* C$_8$H$_{22}$I$_6$N$_2$ (P$\bar{1}$): r2SCAN+rVV10 shifted to the HSE06 gap refractive index at 589 nm (at 44° from b) 1.76, refractive index at 589 nm (at 46° from b) 1.79, refractive index at 589 nm (at 37° from c) 4.12